Calculated properties

[r2SCAN with HSE06 band edges] LiPrO2 [P21/c, no. 14], Li interstitial (remark: further charges may be stable): unpaired-spin count for q = +1 = 0.00, unpaired-spin count for q = 0 = 1
[r2SCAN with HSE06 band edges] ZnWN2 [P63/mmc, no. 194], W interstitial (remark: further charges may be stable): unpaired-spin count for q = +2 = 0.00, unpaired-spin count for q = +1 = 1, unpaired-spin count for q = 0 = 0.00